DFT results

Compound & Space group & Functional & Remark & Magnetic moment per atom [μB/atom] & lab value \\
\hline
CrHgO6Pb2 & P21/m, monoclinic & DFT-r2SCAN & - & 0.00 & - \\
Hf6N2O9 & P1, triclinic & DFT-PBE & - & 0.00 & - \\
Ce2EuO4 & Fd-3m, cubic & DFT-r2SCAN & - & 1.29 & - \\
BaBi2Sb & P4/mmm, tetragonal & optB86b-vdW & - & 0.00 & - \\
Cu3LiO6Tc2 & P-1, triclinic & r2SCAN+rVV10 & - & 0.00 & - \\
C7H4NCl & Pmm2, orthorhombic & r2SCAN+D4 & - & 0.00 & - \\
Cd2GaNaTe4 & I-4m2, tetragonal & HSEsol & - & 0.00 & - \\
antifluorite diberyllium boride & - & DFT-PBE & - & 0.00 & - \\
Be9B40 & P1 & DFT-r2SCAN & - & 0.00 & - \\
LaRuSi3 & I4mm, tetragonal & DFT-r2SCAN & - & 0.00 & - \\
Ag2TcCl6 & P-31m & r2SCAN+rVV10 & - & 0.00 & - \\
AlCuTm & P-62m, hexagonal & DFT-r2SCAN & 4f moments left out & 0.00 & saturation moment per atom = 1.57 μB (Fe2P type, printed per rare-earth atom) \\
SrCaSi2N4 & C2 & DFT-r2SCAN & - & 0.00 & - \\
Pd2SnTh2 & P4/mbm, tetragonal & DFT-r2SCAN & - & 0.00 & - \\
Co2Si2Zr & I4/mmm, tetragonal & DFT-r2SCAN & - & 0.00 & - \\
CaIn2P2 & R-3m & DFT-PBE & - & 0.00 & - \\
Na2O2SiTe & P21, monoclinic & DFT-r2SCAN & - & 0.00 & - \\
CrUS3 & Pnma & DFT-r2SCAN & - & 1.20 & - \\
CuLaSe2 & P21/c, monoclinic & r2SCAN+D4 & - & 0.00 & - \\
AuBa2FeO6 & Fm-3m, cubic & r2SCAN+U & - & 0.00 & - \\
BeP2O6 (beryllium metaphosphate) & Ibam, orthorhombic & PBE0 & - & 0.00 & - \\
GeMnNi6 & P4/mmm, tetragonal & r2SCAN+rVV10 & - & 0.80 & - \\
As3NpPuTe & P21/m, monoclinic & DFT-r2SCAN & the magnetic order is undecided & 0.81 & - \\
Rb2S5Tl8 & I422, tetragonal & r2SCAN+rVV10 & - & 0.00 & - \\
BaGa2S6Si & P1, triclinic & r2SCAN+rVV10 & - & 0.00 & - \\
Cs3SbO4 & P-43m & DFT-r2SCAN & - & 0.00 & - \\
GdIr3 & Pm-3m, cubic & DFT-r2SCAN & - & 0.00 & - \\
AuKTe2 & Pmmm, orthorhombic & HSEsol & - & 0.00 & - \\
Co3Pt & R-3m, rhombohedral & DFT-r2SCAN & - & 1.51 & - \\
Gd2Y4O9 & C2/m & DFT-PBE & - & 0.00 & - \\
Ni3RhGe3Sb & Pm & DFT-r2SCAN & - & 0.00 & - \\
FeIrSi & P-62m, hexagonal & DFT-r2SCAN & - & 0.98 & - \\